Computed values

At the rev-vdW-DF2 level, CdAg2C2O6 (No. 147) shows a formation energy from the elements of -1.0 eV/atom.
According to mBEEF, Rb3RhH6 (Fm-3m) has a formation energy from the elements of -0.4 eV/atom.